Simulation summary

With HSE06 ΔSCF on r2SCAN+rVV10 geometries, we obtain for a Ta atom (in F5Ta; bonded to 5 F, and to Cl of the surface) of reacted TaF5 (turned into ClF5Ta (with Cl from the slab, on Si)) on Si(100)-(2×1) with the dangling bond of every dimer atom saturated by one Cl (coverage = 0.85/nm2) (remark: its lab check passed, but had no case like this; its calibration, in a metal, may not carry over; other products may be lower; less sure, as electrons probably drifted into a level that the hole pulls down; less sure for a transition metal in a compound) a Ta 4f7/2 core-level binding energy (CLBE, from the surface's pre-adsorption vacuum level, aligned to one measured peak) of 33.62 eV.
With r2SCAN ΔSCF on r2SCAN+rVV10 geometries, we obtain for a surface Ta atom (bonded to H and 10 Ta, and to Si of the adsorbate; level with the adsorbate-free surface's top heavy atom; one of 3 alike) beside reacted SiH4 (split into SiH (on Ta) and 3 × H (on Ta)) on uncovered (110) face of tantalum (coverage = 0.81/nm2) (remark: its lab check passed, but had no case like this; other products may be lower) a Ta 4f7/2 BE (vs. E_F, one-point calibration to experiment) of 21.81 eV, a binding energy offset of the tantalum 4f7/2 photoemission peak from the substrate's own peak of 0.24 eV, an initial-state part of BE(Ta 4f7/2) − BE(substrate Ta 4f7/2) of 0.23 eV and a final-state (screening) contribution to the Ta 4f7/2 binding energy shift from the substrate line of 0.01 eV.
Calculations on a surface Ta atom (bonded to H and 3 N; level with the adsorbate-free surface's top heavy atom; one of 2 alike) beside reacted SiMe3(NMe2) (split into C4H12NSi (on Ta), CH2 (on Ta) and H (on Ta)) on bare θ-TaN(0001), ending in Ta (coverage = 1.12/nm2) with r2SCAN ΔSCF on r2SCAN+rVV10 geometries (remark: its lab check passed, but had no case like this; the surface is metastable, as it has a lower form; its calibration, in a metal, may not carry over; other products may be lower) yield a Ta 4f7/2 BE (vs. E_F, one-point calibration to experiment) of 22.63 eV.
With HSE06 ΔSCF on r2SCAN+rVV10 geometries, we obtain for a Ta atom (bonded to 5 Cl, and to F of the surface) of intact adsorbed TaCl5 on F-terminated α-cristobalite SiO2(101) (4.9 F/nm²) (coverage = 0.61/nm2) (remark: its lab check passed, but had no case like this; its calibration, in a metal, may not carry over; less sure for a transition metal in a compound) a Ta 4f7/2 core-level binding energy (CLBE, from the surface's pre-adsorption vacuum level, aligned to one measured peak) of 33.33 eV.
With PBEsol ΔSCF on r2SCAN+rVV10 geometries, we obtain for a Ta atom (bonded to 5 Cl, and to Ge of the surface) of intact adsorbed TaCl5 on bare (100)-oriented germanium surface with asymmetric dimers in a primitive (2×2) pattern (coverage = 0.78/nm2) (remark: its lab check passed, but had no case like this; its calibration, in a metal, may not carry over; less sure, as electrons probably drifted into a level that the hole pulls down; less sure for a transition metal in a compound) a Ta 4f7/2 core-level binding energy (CLBE, from the surface's pre-adsorption vacuum level, aligned to one measured peak) of 30.11 eV.
With HSE06 ΔSCF on r2SCAN+rVV10 geometries, we obtain for a Ta atom (in C10H30N5Ta; bonded to 5 N, and to O of the surface) of reacted Ta(NMe2)5 (split into C8H24N4Ta (on Hf and O) and C2H6N (on Hf)) on clean m-HfO2(001) (coverage = 0.95/nm2) (remark: its lab check passed, but had no case like this; the surface is metastable, as it has a lower form; includes a rearrangement of the slab; its calibration, in a metal, may not carry over; other products may be lower; less sure for a transition metal in a compound) a Ta 4f7/2 core-level binding energy (CLBE, from the surface's pre-adsorption vacuum level, aligned to one measured peak) of 30.67 eV.